DFT results

With r2SCAN, we obtain for the rhombohedral Y2AsSe (10-17) surface [R-3m] a WF of 3.30 eV.

With r2SCAN, we obtain for the (210) surface of NiPt3Si4 [P21/m] (no spin) a WF of 5.21 eV.

Calculations on Zr3Te [I-4] with r2SCAN yield a signed spin polarisation of the current (majority +, minority −) of 0.00 %, a minimum plasma energy ħω_p over all directions of 1.20 eV, a maximum plasma frequency over all directions of 1.43 eV, a product of bulk resistivity and electron mean free path of 44.4 10⁻¹⁶ Ω m², a product of bulk resistivity and mean free path along the most favourable axis of 40.8 10⁻¹⁶ Ω m² and a resistivity–mean free path product along the least favorable axis of 53.6 10⁻¹⁶ Ω m².

With PBEsol, we obtain for tetragonal La4Al3O10 [I4/mmm] a shear modulus of 106 GPa and a Young's modulus of elasticity of 269 GPa.

Calculations on monoclinic Ge(TeO3)2 [P2_1/c] (temperature: 300) with PBEsol yield a κ_L along the c axis at 300 K from the phonon BTE with PBEsol of 4.96 W/m-K.

With r2SCAN, we obtain for the trigonal Mn2ScO6 (10-11) surface [P-31m] a WF of 6.68 eV.

Calculations on YAuIn2 [I4/mmm] with r2SCAN yield a shear modulus of 33 GPa and a Young's modulus of elasticity of 86 GPa.

With r2SCAN, we obtain for orthorhombic Zr2Co2Pb [Cmmm] a magnetization M of 0.00 μ_B/atom.

Calculations on FeZrSbO6 [P312] with r2SCAN yield a minimum optical vibrational frequency of 119 1/cm.

Calculations on monoclinic ordered Hf2.5Zr0.5C2 [C2/m] with r2SCAN yield a D_calc of 11.41 g/cc, a signed distance to the hull of all other phases (positive above) of 78 meV atom⁻¹, an E_coh per atom of 7.68 eV atom⁻¹ and a density of states at the Fermi level of 0.59 per eV per atom.

Calculations on orthorhombic ThPd [Pnma] with r2SCAN yield a magnetization M of 0.00 μ_B/atom.

Calculations on monoclinic Cu3PSe3S [Cm] with ensemble Monte Carlo (on r²SCAN's valleys corrected by HSE06) yield a drop in electron drift velocity from its peak to its value at twice the peak field of 3 %, a peak electron drift velocity of 0.55 10⁷ cm/s, a field E at which electron v_d reaches 90% of v_max of 29 kV/cm, a Monte Carlo electron mobility along the field of 360 cm² V⁻¹ s⁻¹, an average electron energy at 100 kV/cm of 0.148 eV and an average electron velocity over the first 50 nm at 100 kV/cm of 0.63 10⁷ cm/s.

Calculations on Ag2CuAsTe4 [I-4] with r²SCAN+rVV10 yield an atomic volume of 29.2 Å³/atom.

Calculations on cubic NbNi4Au [F-43m] with r2SCAN yield an enthalpy of formation of -0.22 eV atom⁻¹.

Calculations on tetragonal Cu2MgSiS4 [I-42m] with HSE06+D3 yield an enthalpy of formation of -0.86 eV atom⁻¹.

Calculations on trigonal Ca4Sb2O9 [P-3c1] with r2SCAN yield an ω_max(Γ) without LO-TO splitting of 690 1/cm, a Raman efficiency of the most intense line between 120 and 400 cm⁻¹ of 38.5 10⁻⁹ per cm and steradian, an area of the most intense Raman band in the 120–400 cm⁻¹ range as a percentage of the full-spectrum area of 10 % and a total Raman scattering efficiency in the 120–400 cm⁻¹ range (excluding LO modes) of 138.2 10⁻⁹ per cm and steradian.